When Sc at the Σ7 (21-30)[0001] symmetric tilt grain boundary in hcp Ru (substituting on the most open Ru site, one solute atom per 0.61 nm²) is calculated with DFT (r2SCAN) (remark: this method missed its lab check), the segregation energy ΔE_seg from a bulk Ru substitutional site (negative if bound) is -2.06 eV.